At the LAK on r2SCAN geometries level, an O atom (bonded to 2 Ga and 2 Zn at 1.89 to 2.29 Å) in non-crystalline InGaZnO₄ (defect-free quenched configuration #5) (remark: such values missed their lab check; a learned potential made the glass) shows a quadrupole coupling C_Q of ¹⁷O of -1.55 MHz.
According to r²SCAN, an O atom (bonded to 2 In and 2 Zn at 1.94 to 2.19 Å) in amorphous 4:1:1 indium-gallium-zinc oxide (defect-free quenched configuration #2) (remark: such values missed their lab check; a learned potential made the glass) has a quadrupole coupling C_Q of ¹⁷O of -3.15 MHz and a field-gradient asymmetry η of 0.37.